{"compound": "step with initial state cyclo[C(C(CH2)(CH3))CHCHC(CH3)(O)CHCH]* and final state cyclo[C(C(CH)(CH3))CHCHC(CH3)(O)CHCH]* + H* on Ru (10-11)", "method": "harmonic transition-state theory on rev-vdW-DF2", "remark": "this method missed its lab check on barriers", "lg(k_fwd/s⁻¹) at 200 °C": 7.5, "lg(k_fwd/s⁻¹) at 300 °C": 8.5, "lg(k_fwd/s⁻¹) at 400 °C": 9.1, "300 °C reverse rate constant per site at unit coverages, log10(k/s⁻¹)": 6.0}